DFT-HSE06 gives C on N's site in La3ONS2 in C2/m a (+2/+1) defect level above the top of the valence band of 0.73 eV, a (+2/+1) defect level below the bottom of the conduction band of 2.20 eV, a (+1/0) defect level above the top of the valence band of 1.16 eV, a (+1/0) defect level below the bottom of the conduction band of 1.77 eV, a (0/-1) defect level above the top of the valence band of 1.84 eV and a (0/-1) defect level below the bottom of the conduction band of 1.09 eV.
DFT-HSE06 gives a missing P atom in orthorhombic SrCaZnP2 in Cmc2_1 (4a site at (0, 0.42, 0.8)) (remark: further charges may be stable) a (+2/+1) defect level above the top of the valence band of 0.22 eV and a (+2/+1) defect level below the bottom of the conduction band of 0.79 eV.
DFT-HSE06 predicts that substitutional K on the Ba site in orthorhombic Ba2Si5N8 in Pmn2_1 (2a site at (0, 0.14, 0.37)) (remark: further charges may be stable) has a (0/-1) defect level above the top of the valence band of 0.61 eV and a (0/-1) defect level below the bottom of the conduction band of 3.52 eV.
DD-RSH-CAM gives substitutional S on the O site in orthorhombic V2O5 in Pmmn (reduced coordinates (0.25, 0.1, 0.49), position 4e) (remark: further charges may be stable) a (+4/+3) defect level above the top of the valence band of 1.35 eV, a (+4/+3) defect level below the bottom of the conduction band of 3.13 eV, a (+3/0) defect level above the top of the valence band of 3.28 eV and a (+3/0) defect level below the bottom of the conduction band of 1.20 eV.